DFT results

Heusler SnPd$_{2}$Sc, r2SCAN structure by LAK + Boltzmann transport with a constant mean free path (remark: the same calculation in r2SCAN missed its lab check) → apparent carrier density from the size of the mean Hall coefficient at 295 K 1.65 ×10²² cm⁻³, Hall mobility at 295 K per nm of mean free path 2.72 cm²/(V s)